Computed values

formula; symmetry; case; method; result
ordered Ba₀.₇₅Ca₀.₂₅Zn₂; P3m1, no. 156; -; r2SCAN meta-GGA; "plasma frequency ω_p 3.17 eV; RMS Fermi velocity 4.40 ×10⁵ m/s; ρλ 22.9 ×10⁻¹⁶ Ω m²; minimum unscreened plasma frequency 2.72 eV; ω_p,max 3.38 eV; ρλ along the most favorable axis 20.6 ×10⁻¹⁶ Ω m²"
(NO2)ClO4; C2/c; -; HSE06 hybrid DFT; "calculated E_g^dir 3.87 eV; bandgap calculated with spin–orbit coupling (SOC) 3.85 eV"
V4Mo3Ir; P4/mmm; 193Ir Mössbauer spectrum; r2SCAN meta-GGA; chemical isomer shift of Ir relative to iridium metal 1.62 mm/s
La₂WN₃; Immm, no. 71; -; r2SCAN meta-GGA; "N 2p electron count per atom (filled states) 4.0; occupied N 2p band center relative to the Fermi level -3.73 eV"
BiMnO₄; I4₁/a, no. 88; -; r2SCAN+U; "electron density-of-states effective mass 7.6 m0; 300 K effective density of conduction-band states N_C 5.2e+20 cm^-3; separation between the lowest conduction band and the next one of the same spin 0.02 eV; m_h* 2.0 m0; valence-band density-of-states effective mass 1.9 m0; valence-band effective DOS at room temperature 6.4e+19 cm^-3"
Sr2YAgSe4; P2/m; -; r2SCAN+rVV10; "shear modulus of elasticity 27.2 GPa; Young's modulus of elasticity 70.2 GPa; transverse contraction ratio 0.29; density ρ 5.31 g cm⁻³; K 56.1 GPa; universal anisotropy factor A_U 0.42"
Cs₂ThPu₃O₁₂; C2/m, no. 12; -; r2SCAN meta-GGA; electron band mass 4.60 m0
Ni₃PtO; Pm-3m, no. 221; -; HSE06 hybrid DFT; calculated electronic band gap 0.0 eV